Calculated properties

Within HSE06, C16H28MnN10O10 [#2] is found to have a calculated E_g^dir of 4.27 eV.
Within r2SCAN + spin-orbit coupling, C9H10 [#14] is found to have a valence-band spin splitting of 0.00 meV, a VB spin-splitting coefficient α of 0.00 eV Å, a conduction band spin-splitting energy of 0.00 meV and a spin-splitting parameter α of the conduction band of 0.00 eV Å.
IrOCl3 [P42/mnm] was studied in r2SCAN+rVV10, where its d_NN(Ir–O) equals 1.83 Å and its d_NN(Ir–Cl) equals 2.29 Å.
SrAgBr6 [P-1] was studied in r2SCAN+rVV10, where its ΔE_hull equals 56 meV per atom, its E_coh per atom equals 2.72 eV/atom and its density equals 4.17 g/cc.
Within r2SCAN shifted to the HSE06 gap, F6In2Si [#186] is found to have a refractive index n (λ → ∞) of 1.75, a high-frequency dielectric constant ε_∞ of 3.07, a RI at 589 nm of 1.80, a long-wavelength birefringence of 0.013, a birefringence value (Δn) at λ = 589 nm of 0.014 and an Abbe number V_d of 20.
BaO5Sm2Zn [#62] was studied in r2SCAN, where its average Bader charge of Ba equals 1.55 e, its average Bader charge of Sm equals 2.13 e, its average Bader charge of Zn equals 1.23 e and its average Bader charge of O equals -1.41 e.
RbLiNp2S4 [Cmcm] was studied in r2SCAN, where its electron effective mass equals 1.10 m_e.
Within r2SCAN, BaCa2V2O8 [R-3m] is found to have a m_e* in the ab plane of 3.0 m_e and an electron effective mass along c of 2.9 m_e.